DFT results

r²SCAN+U run on Co2B2O5 (space group #2), (10-1) face, terminated by O over CoB finished: depth of empty surface states below the conduction band minimum = 0.21 eV, direction-averaged surface stress (tensile positive) = 0.9 N/m
r²SCAN+rVV10 run on BaAuAs (space group #194), (10-10) face, terminated by a half layer of Ba over AuAs finished: electron work function = 1.9 eV
hybrid DFT (HSE06) run on BaAg2SnSe4 (space group #23), N on the Se site (N_Se) finished: (0/-) charge transition level above the VBM = 0.03 eV, (0/-) charge transition level below the CBM = 0.83 eV
DFT (r2SCAN) run on CdGeO3 ilmenite (space group R-3), neutral Cd vacancy, Cd-rich finished: change in net magnetic moment = 0.0 μB
r²SCAN with HSE06 band edges run on 4H-SiC, B on the Si site (B_Si), 2b position, fractional coordinates 1/3, 2/3, 0.25 finished: (0/-) charge transition level above the VBM = 0.15 eV, (0/-) charge transition level below the CBM = 2.99 eV; vs experimental value: SiC (4H, P63mc): defect level above the valence band 300 meV (for B, acceptor, shallowest level)
RPA+ on r²SCAN's orbitals run on zinc-blende BAs, interstitial Sn diffusion, 2+ charge state (remark: r2SCAN's barrier changed by +1.13 eV from the smaller supercell to the larger, so it may not be converged in the cell's size; In r2SCAN the search met a form with two or more host atoms on other elements' sites, 2.9 eV under the path's top; this method missed its lab check) finished: migration energy barrier for 3D percolation = 3.04 eV
DFT (r2SCAN) run on Mg2Pd3Sn (space group #164), (0001) face, terminated by a half layer of Sn over Pd finished: direction-averaged surface stress (tensile positive) = 1.1 N/m
DFT (r2SCAN) run on La2Ti3O9 (space group #12), (31-3) face, terminated by a half layer of O over La2Ti3O3, from the bulk band edges finished: EA = 4.3 eV
DD-RSH-CAM run on SrMgP3O2N5 (space group #14), Sr monovacancy (V_Sr) finished: (-/2-) charge transition level above the VBM = 1.92 eV, (-/2-) charge transition level below the CBM = 5.03 eV
DFT (r2SCAN) run on Ca6AgAu2 (space group #71), neutral Ag monovacancy (V_Ag), 2a site (0, 0, 0), Ag-rich conditions finished: E_form = 0.8 eV
hybrid DFT (HSE06) run on Cu2HfTe2Se (space group #12), Mg on the Cu site (Mg_Cu), Wyckoff position 4i (0.05, 0, 0.16) finished: (+/0) charge transition level above the VBM = 0.82 eV, (+/0) charge transition level below the CBM = 0.07 eV
r²SCAN+rVV10 run on AgAl(Te1−xSx)2 (x = 0.75) (space group #122), random substitutional alloy finished: heat of formation = -0.7 eV atom⁻¹